Computed values

Q: What does RPBE on r2SCAN+rVV10 geometries give for Cu adatom on a free-standing graphene monolayer with one missing C atom (remark: not checked against measurements; leaving the opening costs more)?
A: The barrier to pass through the sheet from where it lands is 1.19 eV.

Q: What does rev-vdW-DF2 on r2SCAN+rVV10 geometries give for Cu/1H-WSe2 free-standing monolayer with two adjacent top-face Se monovacancies (one Cu atom) (remark: not checked against measurements)?
A: The barrier to pass through the sheet from where it lands (from above) is 3.01 eV and the barrier to pass through the sheet from where it lands (from below) is 1.34 eV.